HISS run on baddeleyite-type HfO₂, nitrogen-nitrogen pair (NO–NO), O sites with 3 Hf ligands, mean bond length 2.08 Å, and 3 Hf ligands, mean bond length 2.08 Å, net spin moment 2 μB when the charge is +2 and 1 μB when it is +1 (remark: the spin is unsure; the host also self-traps holes; such values missed their lab check) finished: E_em for hole capture at q = +1 (vertical, if radiative) = 1.69 eV, vertical photoionization energy for hole emission from charge state +2 = 4.43 eV